Calculated properties

ordered CuInTe₀.₇₅Se₀.₂₅S (P1) | vdW-DF2 | calculated band gap 0.00 eV
KYSiSe₂S₂ (P2₁) | r2SCAN50 | calculated band gap 6.05 eV
Ba2MgAu4Si3 (P-4m2), neutral Mg-on-Si antisite (4-fold site), 40-atom cell | r2SCAN meta-GGA | density of states within about 0.4 eV of the Fermi level 0.422 states/eV per atom
HfZr₅AlAs₂ (Amm2) | DFT-LDA | calculated band gap 0.00 eV
Y₂PdIn₈ (P4/mmm), In-site Sn (site 1 of 3), 1 out of 24 | r2SCAN+SOC (remark: doubtful: it includes the strain energy of another functional's geometry) | substitution energy 0.09 eV
TiNiSi-type MnNiGe (010), 3.6-Å-thick slab | GGA-PBEsol | surface energy 1.92 J/m2
CoAu₂AgIn (P3m1), Co-site Ru, 1 out of 6 | GGA-PBEsol | density of states within about 0.4 eV of the Fermi level 0.805 states/eV per atom | spin polarisation near the Fermi level -43.82 % | largest spin moment on one atom 1.389 μB
YMnFeGe2 (F222) | GGA-PBEsol | calculated band gap 0.00 eV
AuCu₄ (I4/mmm) | HSE06 hybrid DFT (remark: doubtful: it includes the strain energy of another functional's geometry) | energy of formation 0.00 eV/atom
hcp silver (P6₃/mmc), Fe at a substitutional site, 1 out of 36 | HSE06 hybrid DFT (remark: doubtful: it includes the strain energy of another functional's geometry) | substitution energy 0.67 eV
Y₃AgAl₃Ge₂ (101̄0) (P6̄2m), 6.0-Å-thick slab | HSE06 hybrid DFT | density of states within about 0.2 eV of the Fermi level 0.175 states/eV per atom
ordered Hf₀.₅Zr₀.₅NbSn (100) (I4mm), 4.0-Å-thick slab | BLYP | work function 3.30 eV
TiNiAl₂ (110) (P4/mmm), 4.0-Å-thick slab | r2SCAN meta-GGA | work function 4.34 eV
SrSc₂In₃ (P4/mmm) | r2SCAN meta-GGA | calculated band gap 0.00 eV
Y₂ScGa₉ (P4/mmm), neutral vacant Y site, calculated in a cell of 48 atoms | HSE06 hybrid DFT | density of states within about 0.4 eV of the Fermi level 0.334 states/eV per atom
TiPd₄ (I4/m) | PBEsol+DMFT | largest lasting moment of a d shell in the paramagnet 0.288 μB | largest instantaneous moment of a d shell 1.600 μB | mass enhancement of the quasiparticles 1.185
Cu2Sn3 (R-3c), (0001) surface, 10.5 Å film | GGA-PBEsol | work function 4.28 eV
ordered In₀.₁₂₅Al₀.₈₇₅P₀.₃₇₅As₀.₆₂₅ (Cm), neutral vacant As site (site 3 of 5), relative to the pure elements, supercell of 48 atoms | AM05 (remark: doubtful: it includes the strain energy of another functional's geometry) | defect formation energy 4.06 eV
Y6PdBi2 (P-62m), (10-10) surface, 21.7 Å film | r2SCAN+D3(BJ)-ATM | surface energy 0.97 J/m2
scandium vanadate (ScVO₄) (Cmcm), vanadium-site Sn, 1 out of 6 | GGA-PBEsol | substitution energy 6.37 eV
Yb₂FeS₄ (I4₁/amd), Fe-site Ag, 1 out of 4 | HSE06 hybrid DFT (remark: 4f moments left out) | net spin moment of the cell 13 μB | largest spin moment on one atom 3.865 μB
ZrMnRh₂ (P4/mmm), neutral B interstitial, relative to the pure elements, supercell of 32 atoms | MACE-MPA-0 (machine-learned potential) (remark: not the ground state) | defect formation energy 0.61 eV
ordered Ga₀.₂Al₀.₈As₀.₄Sb₀.₆ (I4̄m2) | r2SCAN-L | calculated smallest direct gap 1.191 eV
ordered W₀.₆Mo₀.₄ (0001) (R3̄m), 4.5-Å-thick slab | r2SCAN meta-GGA | work function 3.95 eV
Ca5Ag4Zn (P4/mmm), (110) surface, 5.2 Å film | GGA-PBEsol | calculated band gap 0.00 eV
HfIrCoAl (I-4m2) | SevenNet-0 (machine-learned potential) | bulk modulus 189 GPa
PdAuSn (110) (I4mm), 15.0-Å-thick slab | r2SCAN+SOC (remark: doubtful: it includes the strain energy of another functional's geometry) | surface energy 0.53 J/m2
rubidium pentafluoroantimonate (Rb₂SbF₅) (Cmcm), (001)-oriented surface, 6.8-Å-thick slab | HISS+SOC | electron affinity 1.24 eV
HfNb₄MoN₆ (R3), N-site C (site 1 of 2), with 8.33% carbon | r2SCAN meta-GGA | lattice constant a 5.167 Å | lattice constant c 16.69 Å | mean distance from the doped site to its 6 nearest neighbours 2.202 Å | change in volume per atom 0.322 %
Ge₅Si (P2₁), Ge-site Al (site 2 of 5), 1 out of 20 | GGA-PBEsol | substitution energy 0.44 eV
CaMgCu (Pbcm) | r2SCAN meta-GGA | energy of formation -0.09 eV/atom
Zn₃Se₂Te (C222), neutral H interstitial, relative to the pure elements, supercell of 24 atoms | AM05 (remark: doubtful: it includes the strain energy of another functional's geometry) | defect formation energy 1.95 eV